Simulation summary

GGA-PBE predicts that cubic BRh4 (#221) has a cell volume per atom of 13 Å³/atom.

r2SCAN+rVV10 predicts that tetragonal BeBr3Cu (#136) has a cell volume per atom of 24 Å³/atom.

HSE06+D3 predicts that tetragonal BeGa2Se4 (#111) has a cell volume per atom of 21 Å³/atom.

GGA-PBEsol predicts that hexagonal Al4NNaO6Ra (#186) has a cell volume per atom of 13 Å³/atom.